DFT results

MACE-MPA-0 (machine-learned potential) run on Ti4GeSi (P4/mcc) finished: lowest optical phonon frequency at Γ (imaginary shown as negative) = 97.07 1/cm
PBEsol run on NiPd3Fe4 (C2/m) finished: lowest optical phonon frequency at Γ (imaginary shown as negative) = 57.85 1/cm
PBEsol run on MnFe6Al5 (Cmmm) finished: lowest optical phonon frequency at Γ (imaginary shown as negative) = 125.7 1/cm
PET-OMAD-S (machine-learned potential) run on YCu3Ga2 (P63/mmc) finished: lowest optical phonon frequency at Γ (imaginary shown as negative) = 48.11 1/cm
PET-MAD-S 1.6+D3(BJ) (machine-learned potential) run on Sn3GeSSe7 (Cm) finished: lowest optical phonon frequency at Γ (imaginary shown as negative) = 44.42 1/cm
PBEsol run on Mo2Ta5 (I4/mmm) finished: lowest optical phonon frequency at Γ (imaginary shown as negative) = 50.30 1/cm
PBEsol run on GaCu4Pt (P-3m1) finished: lowest optical phonon frequency at Γ (imaginary shown as negative) = 66.91 1/cm
PBEsol run on GdAgSi (P-62m) finished: lowest optical phonon frequency at Γ (imaginary shown as negative) = 89.17 1/cm
MACE-MPA-0 (machine-learned potential) run on MgSc2Pd3 (P4/mmm) finished: lowest optical phonon frequency at Γ (imaginary shown as negative) = 77.20 1/cm
PBEsol run on NbRhCuIn (F-43m) finished: lowest optical phonon frequency at Γ (imaginary shown as negative) = 116.6 1/cm
EAM (force field) run on Mo3TaTi2 (P4mm) finished: lowest optical phonon frequency at Γ (imaginary shown as negative) = 94.62 1/cm
PBEsol run on HgBa2O2Br2 (C2/m) finished: lowest optical phonon frequency at Γ (imaginary shown as negative) = 61.29 1/cm
PET-MAD-S 1.6+D3(BJ) (machine-learned potential) run on HfSn2S3Se3 (R3) finished: lowest optical phonon frequency at Γ (imaginary shown as negative) = 58.98 1/cm
PET-OMat-S (machine-learned potential) run on Ti4C2SSe (P-6m2) finished: lowest optical phonon frequency at Γ (imaginary shown as negative) = 136.2 1/cm
PET-MAD-S 1.6 (machine-learned potential) run on Cu2CdGeSTe3 (Cm) finished: lowest optical phonon frequency at Γ (imaginary shown as negative) = 47.59 1/cm
MACE-MPA-0 (machine-learned potential) run on Ta2Mo2CN (P-3m1) finished: lowest optical phonon frequency at Γ (imaginary shown as negative) = 37.69 1/cm